We ran DFT (r2SCAN) on the coincidence interface of Al(111) with Al-terminated α-Al2O3(0001) (3:1 surface unit cells, twist angle 30°, in-plane strain in Al2O3 of 2.8% and 2.8%) (remark: an idealized interface) and found that its shortest Al-Al distance across the interface is 2.62 Å and its shortest Al–O interatomic distance across the interface is 1.91 Å.